First-principles data

| crystal | method | remark | activation enthalpy at 298 K (one step) [kJ/mol] |
|---|---|---|---|
| gas-phase reaction Al(CH3CH(CH2)CH3)2I → AlH(CH3CH(CH2)CH3)I + CH3C(CH2)CH3 | rev-vdW-DF2//PBE0-D3(BJ) | the same calculation in ωB97M-V missed its lab check on main-group barriers; the saddle lies below the separated products | 87.5 |